The (11-20) surface plane of ordered Mg0.5Zn0.5O (P3m1) (9.9-Å-thick slab) was studied in r2SCAN+rVV10 (remark: doubtful: it includes the strain energy of another functional's geometry), where its surface energy per unit area equals 1.43 J/m2. Within PET-MAD-S 1.6 (machine-learned potential), the (110) surface plane of AlAs (12.0-Å-thick slab) is found to have a surface energy per unit area of 0.83 J/m2. The (100) surface plane of AlScO3 (C2/m) (10.6-Å-thick slab) was studied in GGA-PBE, where its surface energy per unit area equals 1.57 J/m2. The (100) surface of TiMnSi2 (Pmn21) (5.6 Å film) was studied in PET-OMat-S (machine-learned potential), where its surface energy per unit area equals 1.66 J/m2. The (001) surface plane of CoRu3 (C2/m) (9.1-Å-thick slab) was studied in DFT-LDA (remark: doubtful: it includes the strain energy of another functional's geometry), where its surface energy per unit area equals 3.68 J/m2. The (11-20) surface of InAlN2 (R3m) (5.0 Å film) was studied in DFT-LDA (remark: doubtful: it includes the strain energy of another functional's geometry), where its surface energy per unit area equals 1.96 J/m2. The (110) surface plane of CuRuTiHf (P4mm) (8.8-Å-thick slab) was studied in GGA-PBEsol, where its surface energy per unit area equals 2.04 J/m2. The (100) surface plane of Rb2S3 (Cmc21) (11.0-Å-thick slab) was studied in PET-OMAD-S (machine-learned potential), where its surface energy per unit area equals 0.22 J/m2. Within GGA-PBE, the (110) surface plane of TiNaRbF6 (F-43m) (12.0-Å-thick slab) is found to have a surface energy per unit area of 0.26 J/m2. The (001) surface plane of MnP-type NiSi (5.5-Å-thick slab) was studied in MACE-MPA-0 (machine-learned potential), where its surface energy per unit area equals 1.81 J/m2. Within r2SCAN+rVV10, the (010) surface plane of FeB-type PtY (6.7-Å-thick slab) (remark: doubtful: it includes the strain energy of another functional's geometry) is found to have a surface energy per unit area of 1.66 J/m2. Within PET-OMat-S (machine-learned potential), the (110) surface of HfTiGe2Si2 (F222) (10.7 Å film) is found to have a surface energy per unit area of 1.74 J/m2. Within GGA-PBE, the (101) surface of γ-ZrH (P42/mmc) (10.9 Å film) is found to have a surface energy per unit area of 1.52 J/m2. The (11-20) surface of Cd2SeTe (P3m1) (8.8 Å film) was studied in DFT-LDA, where its surface energy per unit area equals 0.31 J/m2. Within GGA-PBEsol, the (010) surface plane of SnInAg (Cm) (8.5-Å-thick slab) (remark: doubtful: it includes the strain energy of another functional's geometry) is found to have a surface energy per unit area of 0.46 J/m2. Within rev-vdW-DF2, the (11-20) surface plane of Ga2CaAs2 (R-3m) (6.1-Å-thick slab) (remark: doubtful: it includes the strain energy of another functional's geometry) is found to have a surface energy per unit area of 0.89 J/m2. The (100) surface plane of ordered W0.5Mo0.5 (Cmmm) (7.9-Å-thick slab) was studied in PET-OMat-S (machine-learned potential), where its surface energy per unit area equals 3.59 J/m2. The (110) surface plane of zincblende AlP (F-43m) (15.5-Å-thick slab) was studied in r2SCAN+D3(BJ) (remark: doubtful: it includes the strain energy of another functional's geometry), where its surface energy per unit area equals 1.20 J/m2. Within r2SCAN meta-GGA, the (001) surface plane of TaAlO4 (P2/c) (9.8-Å-thick slab) is found to have a surface energy per unit area of 1.72 J/m2. Within MACE-MPA-0+D3(BJ) (machine-learned potential), the (311) surface of Li2O (Fm-3m) (12.6 Å film) is found to have a surface energy per unit area of 2.04 J/m2. Within r2SCAN meta-GGA, the (11-20) surface plane of ordered SnSi1.5Ge0.5C2 (R3m) (5.1-Å-thick slab) (remark: doubtful: it includes the strain energy of another functional's geometry) is found to have a surface energy per unit area of 1.44 J/m2. Within r2SCAN meta-GGA, the (100) surface of SmOCl (P4/nmm) (3.9 Å film) is found to have a surface energy per unit area of 0.31 J/m2. The (100) surface of TiO2(B) (C2/m) (11.5 Å film) was studied in Buckingham (force field), where its surface energy per unit area equals 1.20 J/m2. In the lab, TiO2 (rutile, P42/mnm) shows a mean surface energy of 2.2 J/m² (calorimetry). The (11-20) surface plane of Cu2Au (P-3m1) (4.1-Å-thick slab) was studied in PBE+D3(BJ) (remark: doubtful: it includes the strain energy of another functional's geometry), where its surface energy per unit area equals 1.86 J/m2. The (100) surface plane of ScInO3 (C2/m) (11.5-Å-thick slab) was studied in GGA-PBEsol, where its surface energy per unit area equals 0.99 J/m2. The (11-20) surface plane of Zn3S2Se (P3m1) (7.7-Å-thick slab) was studied in GGA-PBEsol, where its surface energy per unit area equals 0.46 J/m2. The (10-10) surface plane of Cr2C (P-3m1) (12.1-Å-thick slab) was studied in SevenNet-l3i5 (machine-learned potential), where its surface energy per unit area equals 2.88 J/m2. Within GGA-PBE, the (100) surface plane of ZrSiS (P4/nmm) (8.8-Å-thick slab) (remark: doubtful: it includes the strain energy of another functional's geometry) is found to have a surface energy per unit area of 1.62 J/m2. The (11-20) surface plane of ordered InP0.5As0.5 (R3m) (8.5-Å-thick slab) was studied in r2SCAN+D4 (remark: doubtful: it includes the strain energy of another functional's geometry), where its surface energy per unit area equals 0.71 J/m2. Within GGA-PBEsol, the (010) surface plane of BiLuLi2S4 (C2/m) (3.8-Å-thick slab) is found to have a surface energy per unit area of 0.53 J/m2. The (11-20) surface of GaBSb2 (R3m) (8.1 Å film) was studied in GGA-PBE, where its surface energy per unit area equals 0.39 J/m2. The (11-20) surface plane of Al2NP (P3m1) (6.9-Å-thick slab) was studied in DFT-LDA, where its surface energy per unit area equals 0.56 J/m2.